Crystal  Case  Theory  Remark  E$_{slab}$+ads − E$_{slab}$ − E$_{ads}$,free [eV]
butanal adsorbed on amorphous SiO2 with 2.1 OSiMe3 and 2.1 OH per nm²  coverage 0.69 per nm², intact  RPBE-D3//r2SCAN+rVV10  not checked against measurements; one small patch, and a learned potential made the glass; the surface is metastable, as it has a lower form; at best metastable, as a reacted form is lower in r2SCAN+rVV10  -0.61